DFT results

According to r²SCAN, Mg3ZnLa4Sn4 (C2/m) has a density of states N(E) averaged over approximately E$_F$ ± 0.4 eV of 0.449 states/eV per atom, a G$_H$ of 34.18 GPa, a Hill Young's modulus E$_H$ of 84.56 GPa, an energy of mixing ΔE$_{mix}$ (reference states: MgLaSn and ZnLaSn, both in space group I4/mmm) of 3.639 meV atom⁻¹, a polycrystalline Poisson's ratio ν (Hill average) of 0.237 and an aggregate compressional wave velocity V$_P$ of 4.170 km/s.
At the optB88-vdW level, Mg incorporated on the Ag sublattice (Mg$_{Ag}$) in tetragonal AgGa$_5$In (P4/mmm) (1 of 8 replaced) (remark: doubtful: it includes the strain energy of another functional's geometry) shows a substitutional energy of -0.38 eV.
At the optB88-vdW level, Bi incorporated on the Sc sublattice (Bi$_{Sc}$) (next to 3 Sb, 2 Sc and 3 Te) in hexagonal Sb$_3$Sc$_{10}$Te$_3$ (P$\bar{6}$2m) (1 of 20 replaced) (remark: doubtful: it includes the strain energy of another functional's geometry) shows a substitutional energy of 1.98 eV.
At the OFR2 level, the cubic GeNb (001) surface (P2$_1$3) (thickness t = 7.6 Å) shows a density of states N(E) averaged over approximately E$_F$ ± 0.2 eV of 0.609 states/eV per atom.
At the r2SCAN+rVV10 level, Se substituting for S (site 2 of 3) in a sheet of W2S3Te (16.7% Se) (remark: doubtful) shows a valence band maximum below the vacuum level of 6.03 eV.
At the TM level, the (11-20) surface of RbBiF6 (R-3) (3.9 Å film) (remark: doubtful: it includes the strain energy of another functional's geometry) shows a specific surface energy of 0.17 J/m^2.
According to SOGGA, the trigonal Co$_4$NiPd (11$\bar{2}$0) surface (P3m1) (thickness t = 7.6 Å) has a magnetization M of 1.32 μ_B/atom.
According to BEEF-vdW, the (001) surface of Ti3Cu2Al4 (C2/m) (20.3 Å film) (remark: doubtful: it includes the strain energy of another functional's geometry) has a specific surface energy of 1.71 J/m^2.
At the LDA level, a neutral V vacancy in Zr2VCo3 (R-3m) (24-atom cell) shows a density of states N(E) averaged over approximately E$_F$ ± 0.4 eV of 1.024 states/eV per atom.
At the r²SCAN level, TiSb3P (Pm) shows a formation enthalpy of -0.11 eV/atom.
At the r²SCAN level, a neutral Ta monovacancy (v$_{Ta}$) (site 2 of 5) in trigonal CN$_5$Ta$_5$V (P3m1) (supercell of 48 atoms) shows a density of states N(E) averaged over approximately E$_F$ ± 0.4 eV of 0.269 states/eV per atom.
According to LDA, the tetragonal Hf$_2$RhRu (110) surface (P4/mmm) (thickness t = 9.1 Å) (remark: doubtful: it includes the strain energy of another functional's geometry) has a specific surface energy of 2.11 J/m^2.
At the mBEEF level, Sn incorporated on the Al sublattice (Sn$_{Al}$) in cubic AlIr$_7$ (Fm$\bar{3}$m) (1 of 4 replaced) (remark: doubtful: it includes the strain energy of another functional's geometry) shows a substitutional energy of 2.38 eV.
According to HISS, rhombohedral AlCZr$_2$ (R$\bar{3}$m) has a density of states N(E) averaged over approximately E$_F$ ± 0.4 eV of 0.247 states/eV per atom.
At the PBEsol+DMFT level, hexagonal AlCCrTi (P$\bar{6}$m2) shows a highest long-lived on-site d-electron moment in the paramagnetic (PM) phase of 0.447 μB, a largest instantaneous d-electron local moment of 1.987 μB and a m*/m$_{band}$ of 1.282.
According to WC, the rhombohedral Ge$_2$Te$_3$ (11$\bar{2}$0) surface (R$\bar{3}$m) (thickness t = 10.1 Å) has a calculated band gap of 0.00 eV.